First-principles data

Crystal, System, Method, Remark, Bond length Al-O [Å], Bond length Al-O (to the adsorbate) [Å]
clean α-Al2O3(0001) slab, "surface Al atom (bonded to 3 O, and to O of the adsorbate; 0.3 Å above the adsorbate-free surface's top heavy atom) beside intact adsorbed SiMe3(OMe), adsorbed at a surface density of 0.73 × 10¹⁴ per cm²", r2SCAN+rVV10, "at best metastable, as a reacted form is lower", 1.72, 1.88